Calculated properties

| Crystal | Space group | System | Method | Remark | Result |
|---|---|---|---|---|---|
| N diffusion along the Σ7 (321)[-111] symmetric tilt grain boundary in bcc Ta | - | - | r2SCAN meta-GGA | this method missed its lab check | energy of the segregated solute minus that at its most stable site in bulk Ta -0.31 eV |
| InGaZnO4 | P2/m, no. 10 | (W_In–Va_Zn) defect complex, Ga and Zn ordered in rows, charge 0, spin 1/2, on the In site with 6 O at a mean 2.19 Å, about C1 symmetry, nucleus: Zn with 5 O at 1.96 to 2.18 Å, 3.19 Å from the atom with the most spin | HSE06 hybrid DFT | sensitive to the k-mesh | quadrupole coupling constant of ⁶⁷Zn 15.5 MHz; η_Q 0.74; Voronoi spin population of the atom 0.007 electrons; spin-up minus spin-down s occupation in the atom's PAW sphere 0.005 electrons; local p-channel spin population (PAW-sphere projection) 0.001 electrons |
| bulk InSb (F-43m) in which 6.25% of the antimony sites are occupied by germanium (impurity density 9.0×10²⁰ cm⁻³) | - | ordered doping with neutral centers, lattice parameters constrained to undoped r2SCAN+rVV10 values, excluding spin-orbit coupling | r2SCAN meta-GGA | the same calculation in HSE06 missed its lab check | calculated E_g(doped) − E_g(undoped), taken between host-like band edges -0.060 eV |
| amorphous phosphosilicate with a 1:8 phosphorus-to-silicon atom ratio (represented by Si32P4O74) | - | reaction P=O + HCl → P(Cl)-OH of one molecule with one P=O bond, one 1.45 Å double bond taken as a low-TS, low-product site, its attacked P bound to 4 O and its double-bond O bound to 1 P | r²SCAN+rVV10 | the glass is a bond-switching model | calculated E_LUMO − E_HOMO at Γ for the starting cell without the molecule 5.77 eV; calculated HOMO–LUMO gap of the reactant-complex cell at Γ 5.22 eV; calculated cell bandgap at the Γ point after the reaction 5.50 eV |
| H-Ge(100) surface (2×1, 1 H on each dimer atom) | - | etch step (*Ge)2(*GeH)Ge• + CCl4(g) → (*Ge)2(*GeH)GeCl + CCl3(g) (the dangling bond taking Cl from CCl4), simulation cell of 1.28 nm² | r²SCAN+rVV10 | - | product Ge-Cl bond length (new bond) 2.19 angstrom |
| β-Si3N4 | P63/m | C on Si's site next to Hf on Si's site, net spin 1 μB at charge -1 and 0 μB at charge -2 | HSE06 hybrid DFT | it has rearranged away from the named sites; such energies were too low in their lab check | vertical emission energy for radiative electron capture at charge state -1 0.20 eV; vertical excitation energy from the defect level to the CBM, initial charge state -2 4.91 eV; vertical photoluminescence energy for hole capture at charge -2 0.86 eV; Franck-Condon photoionization energy for hole release from charge -1 5.57 eV |
| 3C-SiC | F-43m, no. 216 | (C_Si–C_Si) defect complex, 3C polytype, charge +1, spin 1/2, about Cs symmetry, nucleus: C with 1 C at 1.53 Å and 3 Si at 1.96 to 1.97 Å, 3.15 Å from the atom with the most spin, mean of 2 alike | HSE06 hybrid DFT | - | smallest-magnitude principal component of the carbon-13 HFC tensor 3.82 MHz; intermediate-magnitude principal value of the ¹³C hyperfine tensor 4.05 MHz; largest-magnitude principal value of the ¹³C hyperfine tensor 12.4 MHz; core polarisation term of the ¹³C isotropic HFCC -2.78 MHz |
| interstitial H near the interfaces of the HfO2/SiO2 stack on Si(001) | - | 0.5 Å into amorphous SiO2 from interface 4 (lower Si(001)/SiO2 interface), bonded to 1 O at charge +1 and to 1 Si at charge -1 | HISS | one site in one model; its rebonding leaves an atom further out short of a bond; its depth differs with its charge; the same calculation in HSE06 missed its lab check | disproportionation energy U_eff for 2 D^q → D^(q+1) + D^(q−1), q = 0 -1.50 eV |
| amorphous In-Ga-Zn-O (In:Ga:Zn = 3:1:2) | - | O atom (bonded to 2 In and 2 Zn; 3.80 Å from the defect) at an O vacancy holding two H (charge +2; as one H on metal and a hydroxyl; the missing O was bonded to 4 In; nearest metals In at 2.1 Å, In at 2.3 Å, In at 2.3 Å, In at 2.6 Å and Ga at 3.5 Å) | HSE06 on r²SCAN geometries | such values missed their lab check; a learned potential made the glass | C_Q(¹⁷O) 2.58 MHz |
| amorphous In-Ga-Zn-O (In:Ga:Zn = 3:1:1) | - | Ga atom (bonded to 5 O; 2.97 Å from the defect) at interstitial H (charge -1; as a hydroxyl; nearest metals Zn at 2.6 Å, In at 2.9 Å, In at 2.9 Å, Ga at 3.0 Å and In at 3.1 Å) | r2SCAN meta-GGA | not checked against measurements; a learned potential made the glass; it may ionize in a larger cell; metals trap two of the electrons, and in HSE06 such forms are almost never as stable as charge +1; without the cell's charged background, about 0.2 eV higher per unit of positive charge; with the core hole its sign may differ | Ga 1s XPS binding energy shift (initial-state approximation) referenced to the mean of all Ga sites in the defect-free film 0.17 eV; Ga 1s BE shift (initial state only, same atom, defective minus pristine) 0.02 eV |
| N on O's site in amorphous In-Ga-Zn oxide (In:Ga:Zn = 2:3:1) | - | at an O site originally bonded to Ga at 1.98 Å, In at 2.14 Å, In at 2.20 Å, In at 2.28 Å | HSE06 hybrid DFT | a learned potential made the glass; not checked against measurements, and a related check on crystals missed; one site in one model | transition level ε(+/-) measured from the VBM 1.95 eV |
| Ti substituting for Co at the coincidence interface of Si-terminated CoSi2(111) with Ti(0001) | - | substituting on the most open Co site, one solute atom per 0.86 nm², matched at 7:12 surface cells, rotated by 10.9°, Ti strained by -2.2% and -2.2% | r2SCAN meta-GGA | not checked against measurements; an idealized interface, with no sites tried inside the Ti; the partner has distorted; holds only for this coverage, and its sign changes in a wider cell; the host has moments that may be an artifact; the interface was relaxed in a higher electronic state | segregation energy from its most stable form, off the lattice sites beside an empty Co site, in bulk CoSi2 (negative if bound) 0.24 eV |
| reaction Zr(CH3O)(MeCp)2(CH3)* + H* → Zr(CH3O)(MeCp)2* + CH4* on Al-terminated D023-ZrAl3(110) | - | - | RPBE//rev-vdW-DF2 | - | reaction barrier referenced to the separately adsorbed reactants 0.85 eV |
| TiN(100) (clean surface) | - | P atom (in C4H10O3P; bonded to 3 O and C) of reacted BuPO3H2 (split into C4H10O3P (on Ti) and H (on Ti)), coverage 0.56 × 10¹⁴ cm⁻² | r²SCAN on r²SCAN+rVV10 geometries | other products may be lower; the hole is probably overscreened in this small cell | q_Bader(P) with the core hole (hole charge included) 2.84 e; screening electrons gained by the adsorbate with the core hole (Bader count, which overstates charge transfer) 0.35 |
| hydroxylated monoclinic HfO2(-111) slab carrying 2.3 bridging and 2.3 terminal OH groups per square nanometer | - | band of the symmetric C-H stretch of CH3 bonded to In (2 modes per cell) at the reacting site after the step O-H* + InMe3 → O-InMe2* + CH4, in-plane cell area of 1.3 nm² | DFT (PBEsol) | not checked against measurements; another conformer than in r2SCAN+rVV10; noisy force constants; the product may have lower forms | surface-normal component of the infrared intensity per cell 5.6 km/mol |
| MoP | P-6m2, no. 187 | tungsten diffusion via vacancies, substituting for Mo, as a complex with a vacant Mo site | optB86b-vdW on r²SCAN geometries | not checked against measurements; a structure wasn't relaxed in its final electronic state | solute–vacancy binding enthalpy at 0 K (positive when the pair is bound) 0.12 eV |
| antipolar o-HfO2 (Pbca) with Ti substituted at 12.5% of the cation sites | - | in-plane cell vectors of the polar phase's (001) plane scaled by -2% biaxial strain, own orientation of lowest energy, one special quasi-random Hf28Ti4O64 cell | r2SCAN meta-GGA | not checked against measurements | shortest pseudocubic lattice parameter 4.890 angstrom; middle pseudocubic lattice parameter 5.134 angstrom; longest pseudocubic lattice parameter 5.197 angstrom |
| TaF adsorbed on Cl-precovered (3.9 nm⁻²) Si-terminated TaSi2(10-12) | - | in-plane cell area 1.53 nm² | rev-vdW-DF2 | - | total net Bader charge summed over the adsorbate atoms 0.82 e; work function change upon adsorption, ΔΦ 0.22 eV; upper end of the adsorbate's harmonic vibrational spectrum 605 cm^-1 |
| orthorhombic Hf0.5Zr0.5O2(100) film on an amorphous SiO2 substrate | - | O atom (bonded to 1 Si at 1.73 Å, 1 Zr at 2.14 Å and 1 Hf at 2.14 Å; 5.4 Å from the defect's centre; 0.3 Å into the amorphous SiO2 from the interface) at interstitial H (charge -1; 0.4 Å into the amorphous SiO2 from the interface) in a stack | r²SCAN ΔSCF on HSE06 geometries | atoms' shifts narrowly missed their lab check; one small model of the interface; the alloy is an ordered stand-in; includes this model's interface dipole | oxygen 1s binding-energy shift relative to the mean line inside defect-free orthorhombic Hf0.5Zr0.5O2 -0.27 eV |
| SiO2 (amorphous, densified) | - | reaction Si-O + HCl → Si-Cl + H-O of one molecule with one Si-O bond, one site chosen for a low-lying TS, d(Si–O) = 1.65 Å, ∠Si–O–Si = 116°, 4 O on the attacked Si, 2 Si on the leaving O | r²SCAN+rVV10 | this method missed its lab check on reaction energies; the glass is a bond-switching model | reaction energy relative to the gas-phase molecule and the pristine glass (negative = exothermic) 0.37 eV |
| beta-Ga2O3 | C2/m | Ca on Ga's site next to Li on Ga's site, charge -2, spin 1/2, on the Ga site with 4 O at a mean 1.84 Å and the Ga site with 6 O at a mean 2.00 Å, about C1 symmetry, nucleus: Ga with 6 O at 1.84 to 2.12 Å, 4.14 Å from the atom with the most spin | r²SCAN on HSE06 geometries | the isotropic part lacks core polarization; in a test radical the isotropic part was over 25% off the all-electron value | A_iso(⁶⁹Ga) -12.3 MHz; dipolar hyperfine coupling T(⁶⁹Ga) (A∥ = A_iso + 2T) 0.85 MHz |
| H2O(a) + O(a) → 2 OH(a) step at the rhodium (100) surface | - | - | r²SCAN+rVV10//rev-vdW-DF2 | not checked against measurements | reaction energy for separately adsorbed reactants and products -0.41 eV |
| diffusion of O along the Σ11 (113)[1-10] symmetric tilt GB in fcc Au | - | - | DFT (PBEsol) | the same calculation in r2SCAN missed its lab check | Q along [1-10] (formation + migration) 0.56 eV; Q along [33-2] (formation + migration) 0.71 eV; change in diffusion activation energy from bulk to boundary (direction of lowest activation energy) -0.07 eV; segregation-corrected activation energy difference, Q_gb + E_seg − Q_bulk (easiest direction) -0.50 eV |
| 2×1-reconstructed Si(100) slab with both atoms of every dimer singly F-terminated | - | surface Si atom (bonded to H and 3 Si; 1.5 Å below the adsorbate-free surface's top heavy atom) beside reacted SiH3(NiPr2) (split into C6H16FNSi (with F from the slab, with no bond to the surface) and H (on Si)), coverage 0.85 × 10¹⁴ cm⁻² | HSE06 ΔSCF on r²SCAN+rVV10 geometries | its lab check passed, but had no case like this; other products may be lower; less sure, as electrons probably drifted into a level that the hole pulls down | E_B(Si 2p3/2) (adsorbate-free surface E_vac = 0, calibrated to one experimental line) 105.87 eV; Si 2p3/2 CLS relative to the substrate component 0.15 eV |
| wurtzite InN | P63mc | interstitial O, charge +1, 1 unpaired electron | r2SCAN meta-GGA | - | minimum oxygen–nitrogen separation r_min 1.37 angstrom; minimum oxygen–indium separation r_min 2.17 angstrom; interatomic distance r_O–In (2nd nearest In) 2.18 angstrom |
| GaN | P63mc | interstitial Ni at the perfect basal screw dislocation, Burgers vector 1/3⟨11-20⟩, line along ⟨11-20⟩, core structure: shuffle set, in the middle of a six-membered ring, one defect per 12.7 Å of line | r2SCAN meta-GGA | this method missed its lab check in Si | dislocation binding energy of the defect with charge +1, positive if attractive 2.31 eV; dislocation binding energy of the defect with charge +2, positive if attractive 2.06 eV; dislocation binding energy of the defect with charge 0, positive if attractive 2.48 eV |
| amorphous SiBCN with 8 at.% H (Si28B24N54C8H10 model) | - | reaction B-N + CH3OH → B-OCH3 + H-N of one molecule with one B-N bond, at one 1.51 Å bond picked as typical, with the attacked B bonded to 2 N and 1 C, and the leaving N to 1 B and 2 Si at angles of 124° and 140° to the bond, with the molecule beside it, before it reacts | r²SCAN+rVV10 | the glass is a bond-switching model | d(B–N) between the attacked and leaving atoms 1.51 angstrom; B(attacked)–O(molecule) distance 5.95 angstrom; distance between the O of the molecule and the transferred H 0.97 angstrom; distance between the leaving-group nitrogen and the transferring hydrogen 6.73 angstrom |
| polar o-phase (Pca21) ZrO2 (111) layer between two grounded Ag (111) contacts | - | 6 cation planes thick, fcc Ag strained to fit the film, abrupt single-domain model, polarization counted from cubic fluorite, at the interface that the polarization points toward | r²SCAN+rVV10 | not checked against measurements; the electrode is strained by up to 6.2% | surface density of contacts between the film's O and the electrode's Ag 4.4 per nm²; minimum d(O–Ag) across the interface (film O, electrode Ag) 2.43 angstrom; mean separation of film O and electrode Ag atoms in contact across the interface 2.43 angstrom; surface density of contacts between the film's Zr and the electrode's Ag 24.1 per nm²; minimum d(Zr–Ag) across the interface (film Zr, electrode Ag) 3.09 angstrom; mean separation of film Zr and electrode Ag atoms in contact across the interface 3.53 angstrom |
| CuCl surface with (110) orientation | - | ligand transfer Cl* + Si(CH3)3(NMe2) → NMe2* + SiCl(CH3)3, which hands NMe2 to a top Cu atom (originally bonded to 3 Cl), surface area of 1.60 nm² per cell | r²SCAN+rVV10 | this method missed its lab check on barriers; the whole slab distorted, so it may not be the real surface | intrinsic barrier from the adsorbed state 2.10 eV; transition-state energy vs. reactants at infinite separation 1.11 eV; reverse barrier height referenced to the adsorbed products 0.83 eV |
| clean (010) face of orthorhombic NiSi (Pnma, shortest axis b) | - | intact adsorbed Ti(OMe)4, coverage 0.89 × 10¹⁴ cm⁻² | r²SCAN on r²SCAN+rVV10 geometries | the thin slab distorts; the surface is metastable, as it has a lower form; partly dissociated, with a bond stretched by over 18% | work function (WF) of the surface with the adsorbed species 3.22 eV |
| non-crystalline In-Ga oxide of metal composition In:Ga = 1:5 | - | Ga atom (bonded to 4 O; 1.79 Å from the defect) at an O vacancy (charge +2; the missing O was bonded to 3 Ga; nearest metals Ga at 1.8 Å, Ga at 2.3 Å, Ga at 2.4 Å, Ga at 2.5 Å and In at 3.5 Å) | r2SCAN meta-GGA | not checked against measurements; a learned potential made the glass; without the cell's charged background, about 0.2 eV higher per unit of positive charge; with the core hole its sign may differ | Ga 1s XPS binding energy shift (initial-state approximation) referenced to the mean of all Ga sites in the defect-free film 0.56 eV; Ga 1s BE shift (initial state only, same atom, defective minus pristine) 0.60 eV |
| Re at the (11-21)[1-100] symmetric tilt grain boundary in hcp Ru | - | most stable site, one solute atom per 0.84 nm² | r2SCAN meta-GGA | - | distance from the Re solute to the nearest Ru atom 2.57 angstrom; Bader charge of the Re solute 0.34 e; Voronoi volume of the Re solute 13.6 Å³ |